Calculated properties

Task: estimate the TASK on r2SCAN geometries result for InAlP2 (P-4m2) doped with zinc to 6.8×10²⁰ cm⁻³ (6.25% of the aluminum sites) (ordered alloy, periodic array of neutral dopants, at the undoped r2SCAN lattice, no spin-orbit coupling) (remark: the same calculation in HSE06 missed its lab check).
Answer: optical mass of the pristine host at the same hole density with compensating jellium 0.651 m₀ and unscreened plasma energy of the undoped host at the same hole concentration with a jellium background 1.20 eV

Task: estimate the r2SCAN on r2SCAN+rVV10 geometries result for 2H-phase MoTe2 (P63/mmc) with 2% V-for-Mo substitution (dopant concentration 2.6×10²⁰ cm⁻³) (bulk layered crystal, periodic array of neutral dopants, at the undoped r2SCAN+rVV10 lattice, no spin-orbit coupling) (remark: the same calculation in HSE06 missed its lab check; the sampled k-points may miss some valleys).
Answer: optical mass of the pristine host at the same hole density with compensating jellium 1.31 m₀ and unscreened plasma energy of the undoped host at the same hole concentration with a jellium background 0.523 eV

Q: What does HSE06 on r2SCAN+rVV10 geometries give for 2H-phase MoTe2 (P63/mmc) with 4.17% Nb-for-Mo substitution (dopant concentration 5.4×10²⁰ cm⁻³) (bulk layered crystal, periodic array of neutral dopants, at the undoped r2SCAN+rVV10 lattice, no spin-orbit coupling) (remark: this method missed its lab check)?
A: The optical hole mass with E_F shifted rigidly in the undoped host bands to give the same hole count is 1.12 m₀ and the rigid-band unscreened plasma energy of the pristine host at equal hole density is 0.814 eV.

Task: estimate the r²SCAN result for α-phase Ga2O3 (space group R-3c) with 2.08% of the O atoms replaced by Cl (1.3×10²¹ cm⁻³) (periodic array of neutral dopants, at the undoped r2SCAN lattice, no spin-orbit coupling) (remark: the same calculation in HSE06 missed its lab check).
Answer: rigid-band electron optical effective mass of the undoped host at equal carrier density 0.438 m₀ and bare plasma frequency ω_p of the pristine host under rigid-band n-type doping to the same carrier density 2.02 eV

Q: What does TASK on r2SCAN+rVV10 geometries give for 2H-phase WSe2 (P63/mmc) with 2.08% Cl-for-Se substitution (dopant concentration 6.7×10²⁰ cm⁻³) (bulk layered crystal, periodic array of neutral dopants, at the undoped r2SCAN+rVV10 lattice, no spin-orbit coupling) (remark: the same calculation in HSE06 missed its lab check; the sampled k-points may miss some valleys)?
A: The m*_opt (undoped host + jellium, same electron concentration) is 0.566 m₀ and the intraband plasma frequency of the pure host at equal electron doping with a homogeneous neutralizing background is 1.28 eV.

Q: What does r2SCAN on r2SCAN+rVV10 geometries give for HfS2 (P-3m1) with N on 2.08% of the S sites (6.2×10²⁰ cm⁻³) (bulk layered crystal, periodic array of neutral dopants, at the undoped r2SCAN+rVV10 lattice, no spin-orbit coupling) (remark: the same calculation in HSE06 missed its lab check)?
A: The optical hole mass with E_F shifted rigidly in the undoped host bands to give the same hole count is 0.843 m₀ and the rigid-band unscreened plasma energy of the pristine host at equal hole density is 1.01 eV.

Q: What does LAK on r2SCAN geometries give for chlorine-doped c-SrTiO3 (Pm-3m) (Cl on 2.08% of O sites, 1.0×10²¹ Cl atoms per cm³) (periodic array of neutral dopants, at the undoped r2SCAN lattice, no spin-orbit coupling) (remark: the same calculation in HSE06 missed its lab check; forms that distort the whole host were lower)?
A: The rigid-band electron optical effective mass of the undoped host at equal carrier density is 0.769 m₀ and the bare plasma frequency ω_p of the pristine host under rigid-band n-type doping to the same carrier density is 1.37 eV.